Simulation summary

## amorphous Al2O3 on amorphous InGaZn4O7, O vacancy with 2 N in place of 2 O beside it (charge +3; spin moment 1 μB; 0.8 Å into the amorphous Al2O3 from the interface; nearest its centre are N at 0.2 Å, N at 1.3 Å and Al at 1.9 Å) in a stack
PBEsol on HSE06 geometries results
remark: atoms' shifts narrowly missed their lab check; one small model of the interface; includes a wider rearrangement of the stack; atoms move off their sites
Al 2p ΔBE due to the defect (initial state, single atom, r = 1.9 Å from the defect centre): 1.27 eV
Zn 2p ΔBE due to the defect (initial state, single atom, r = 2.0 Å from the defect centre): 1.14 eV
Al 2p ΔBE due to the defect (initial state, single atom, r = 2.1 Å from the defect centre): 0.61 eV
O 1s ΔBE due to the defect (initial state, single atom, r = 2.8 Å from the defect centre): 0.96 eV
defect-induced initial-state Al 2p binding-energy shift for one atom 2.9 Å from the defect center (lower-valued of 2 site types at that distance): 0.83 eV
defect-induced initial-state Al 2p binding-energy shift for one atom 2.9 Å from the defect center (higher-valued of 2 site types at that distance): 1.05 eV

## bilayer of a-ZrO2 on top of a-Al2O3, O vacancy (charge 0; 0.1 Å into the amorphous Al2O3 from the interface; nearest its centre are Al at 1.7 Å, Zr at 2.1 Å and Zr at 2.2 Å) in a stack
PBEsol on HSE06 geometries results
remark: atoms' shifts narrowly missed their lab check; one small model of the interface
Al 2p ΔBE due to the defect (initial state, single atom, r = 3.4 Å from the defect centre): -0.06 eV
O 1s ΔBE due to the defect (initial state, single atom, r = 3.5 Å from the defect centre): 0.00 eV
Zr 3d ΔBE due to the defect (initial state, single atom, r = 3.5 Å from the defect centre): -0.22 eV

## Al2O3 on GaAs(001) (Ga-term.), Ga dangling bond (backed by two As and one O) (charge -1; 0.2 Å into the GaAs from the interface; nearest its centre are Ga at 0.0 Å, O at 2.3 Å and As at 2.6 Å) in a stack
PBEsol on HSE06 geometries results
remark: atoms' shifts narrowly missed their lab check; one small model of the interface; includes a wider rearrangement of the stack
Al 2p ΔBE due to the defect (initial state, single atom, r = 3.3 Å from the defect centre): -0.42 eV
O 1s ΔBE due to the defect (initial state, single atom, r = 3.3 Å from the defect centre): -0.08 eV
O 1s ΔBE due to the defect (initial state, single atom, r = 3.4 Å from the defect centre): -0.52 eV
O 1s ΔBE due to the defect (initial state, single atom, r = 3.6 Å from the defect centre): 0.12 eV
Al 2p ΔBE due to the defect (initial state, single atom, r = 3.7 Å from the defect centre): -0.02 eV
defect-induced initial-state Ga 2p binding-energy shift averaged over 2 atoms 3.8 Å from the defect center: -0.47 eV